Calculated properties

According to DFT (r2SCAN), LiPd2Be15 (R-3m) has a phonon-limited resistivity at 300 K along the most conductive direction (r2SCAN, with any spin-orbit correction) of 14.08 micro-ohm cm.